Simulation summary

α-aluminum(III) oxide [R$\bar{3}$c], aluminum vacancy defect adjacent to chlorine replacing oxygen, charge +1, spin 1/2, about C1 symmetry, nucleus: O with 4 Al at 1.87 to 2.00 Å, 2.33 Å from the atom with the most spin / r2SCAN on HSE06 geometries (remark: the ground state is unsure; in a test radical the isotropic part was over 25% off the all-electron value) / isotropic ¹⁷O hyperfine coupling a: -16.4 MHz / axial ¹⁷O hyperfine coupling b (A∥ = a + 2b): -12.0 MHz
quartz (silicon(IV) oxide) [P3$_{2}$21], gold replacing silicon, charge +1, spin 1, about C1 symmetry, nucleus: O with 1 Si at 1.67 Å and 1 Au at 1.89 Å, 1.89 Å from the atom with the most spin, mean of 2 alike / r2SCAN on HSE06 geometries (remark: in a test radical the isotropic part was over 25% off the all-electron value) / isotropic ¹⁷O hyperfine coupling a: -16.6 MHz / axial ¹⁷O hyperfine coupling b (A∥ = a + 2b): -26.9 MHz
monoclinic hafnium zirconate [Pc], iron replacing hafnium, polar orthorhombic phase, Hf and Zr in alternate (001) planes, charge -1, spin 5/2, about C1 symmetry, nucleus: O with 1 Fe at 2.10 Å, 2 Zr at 2.13 to 2.29 Å and 1 Hf at 2.23 Å, 2.1 Å from the atom with the most spin / DD-PBE0 on HSE06 geometries / isotropic ¹⁷O hyperfine coupling a: -9.10 MHz / axial ¹⁷O hyperfine coupling b (A∥ = a + 2b): -2.39 MHz / quadrupole coupling eQVzz/h of ¹⁷O: 1.13 MHz / net spin on the atom (in its Voronoi cell): 0.085 electrons
beta-Ga2O3 [C2/m], N on O's site next to a vacancy of O, charge +2, spin 1/2, on the O site with 4 Ga at a mean 2.01 Å and the O site with 3 Ga at a mean 1.87 Å, about C1 symmetry, nucleus: O with 3 Ga at 1.82 to 1.99 Å, 2.57 Å from the atom with the most spin / r2SCAN on HSE06 geometries (remark: in a test radical the isotropic part was over 25% off the all-electron value) / isotropic ¹⁷O hyperfine coupling a: -41.7 MHz / axial ¹⁷O hyperfine coupling b (A∥ = a + 2b): -11.6 MHz
monoclinic HfO2 [P21/c], Fe on Hf's site, charge -2, spin 2, about C1 symmetry, nucleus: O with 3 Hf at 2.11 to 2.19 Å and 1 Fe at 2.23 Å, 2.23 Å from the atom with the most spin, mean of 2 alike / PBEsol on HSE06 geometries / isotropic ¹⁷O hyperfine coupling a: -7.99 MHz / axial ¹⁷O hyperfine coupling b (A∥ = a + 2b): -1.53 MHz / quadrupole coupling eQVzz/h of ¹⁷O: -0.77 MHz / net spin on the atom (in its Voronoi cell): 0.038 electrons
monoclinic zirconium(IV) oxide, hydrogen at an interstitial site adjacent to hydrogen at an interstitial site, charge +1, spin 1/2, about C1 symmetry, nucleus: O with 4 Zr at 2.15 to 2.27 Å, 3.87 Å from the atom with the most spin / DD-PBE0 on HSE06 geometries (remark: this charge is never the stable one) / isotropic ¹⁷O hyperfine coupling a: -0.69 MHz / axial ¹⁷O hyperfine coupling b (A∥ = a + 2b): -2.78 MHz / quadrupole coupling eQVzz/h of ¹⁷O: -0.62 MHz / net spin on the atom (in its Voronoi cell): 0.029 electrons
rutile titanium(IV) oxide [P4$_{2}$/mnm], hydrogen at an interstitial site, charge 0, spin 1/2, about C1 symmetry, nucleus: O with 3 Ti at 1.88 to 1.98 Å, 1.98 Å from the atom with the most spin / r2SCAN on HSE06 geometries (remark: in a test radical the isotropic part was over 25% off the all-electron value) / isotropic ¹⁷O hyperfine coupling a: 4.66 MHz / axial ¹⁷O hyperfine coupling b (A∥ = a + 2b): -2.72 MHz
monoclinic indium gallium zinc oxide [P2/m], silicon replacing gallium adjacent to lithium replacing zinc, Ga and Zn ordered in rows, charge +1, spin 1/2, about C1 symmetry, nucleus: O with 2 Ga at 1.86 to 2.08 Å and 2 Zn at 2.04 to 2.05 Å, 2.68 Å from the atom with the most spin / PBEsol on HSE06 geometries / isotropic ¹⁷O hyperfine coupling a: 1.40 MHz / axial ¹⁷O hyperfine coupling b (A∥ = a + 2b): -8.56 MHz / quadrupole coupling eQVzz/h of ¹⁷O: -2.58 MHz / net spin on the atom (in its Voronoi cell): 0.049 electrons
tetragonal strontium titanium trioxide [I4/mcm], strontium–oxygen divacancy, charge +1, spin 1/2, on the O site with 4 Sr and 2 Ti at a mean 2.49 Å, about C1 symmetry, nucleus: O with 2 Ti at 1.87 to 1.94 Å and 3 Sr at 2.77 to 2.84 Å, 2.68 Å from the atom with the most spin / HSE06 (remark: this charge is never the stable one; some of the distortion may be the host's own) / isotropic ¹⁷O hyperfine coupling a: -1.61 MHz / axial ¹⁷O hyperfine coupling b (A∥ = a + 2b): -2.35 MHz / quadrupole coupling eQVzz/h of ¹⁷O: -0.95 MHz / field-gradient asymmetry η: 0.77 / net spin on the atom (in its Voronoi cell): 0.010 electrons / net p spin on the atom (in its PAW sphere): 0.011 electrons
zinc monoxide, zinc vacancy defect adjacent to fluorine replacing oxygen, charge +1, spin 1, about Cs symmetry, nucleus: O with 4 Zn at 1.95 to 1.98 Å, 3.03 Å from the atom with the most spin, mean of 2 alike / DD-PBE0 on HSE06 geometries / isotropic ¹⁷O hyperfine coupling a: -1.67 MHz / axial ¹⁷O hyperfine coupling b (A∥ = a + 2b): -2.93 MHz / quadrupole coupling eQVzz/h of ¹⁷O: -0.62 MHz / net spin on the atom (in its Voronoi cell): 0.031 electrons